{"compound": "rock-salt BaO", "space_group": "Fm-3m", "method": "PBEsol", "mean electron effective mass [electron masses]": 0.49, "measured": "BaO (phase not stated): electron mass 0.59 m_e (600 K, Hall mobility)"}
{"compound": "RbTe", "space_group": "Pbam", "system": "+2.4% uniaxial strain along [100]", "method": "LDA", "remark": "doubtful", "mean electron effective mass [electron masses]": 0.87}
{"compound": "AlB2N3", "space_group": "Cm", "system": "at 1.5 GPa", "method": "rev-vdW-DF2", "mean electron effective mass [electron masses]": 0.91}
{"compound": "SeOH2", "space_group": "Pca21", "system": "at 6 GPa", "method": "rev-vdW-DF2", "mean electron effective mass [electron masses]": 0.32}
{"compound": "Al4Se4BrClI2", "space_group": "P1", "method": "r²SCAN+D3(BJ)", "remark": "doubtful", "mean electron effective mass [electron masses]": 0.43}
{"compound": "chalcopyrite-type CuPN2", "system": "+1.6% biaxial strain in the (100) plane, other dimensions held", "method": "r²SCAN", "mean electron effective mass [electron masses]": 0.40}
{"compound": "InGaAl4Se6", "space_group": "Cm", "system": "+1.12% shear strain between [010] and [001]", "method": "SCAN+rVV10", "remark": "doubtful", "mean electron effective mass [electron masses]": 0.34}
{"compound": "In5AlAs2P4", "space_group": "P1", "system": "+1% biaxial strain in the (010) plane, other dimensions held", "method": "PBEsol", "mean electron effective mass [electron masses]": 0.05}
{"compound": "C7H4Br2O", "space_group": "P21/m", "system": "+3% biaxial strain in the (010) plane, other dimensions held", "method": "rVV10", "mean electron effective mass [electron masses]": 4.15}
{"compound": "Lu2C3N6", "space_group": "C2/m", "method": "r²SCAN", "mean electron effective mass [electron masses]": 0.76}
{"compound": "Ba2GaTaO6", "space_group": "Fm-3m", "method": "r²SCAN", "remark": "doubtful", "mean electron effective mass [electron masses]": 1.24}
{"compound": "AgNaIn2S4", "space_group": "I-42m", "method": "HSE06", "mean electron effective mass [electron masses]": 0.22}